gaseous O3, name: ozone; r²SCAN-D4//ωB97X-D3(BJ) (remark: this method's mean absolute error is over its lab check's limit); vertical ionization energy 12.56 eV; adiabatic electron affinity 2.34 eV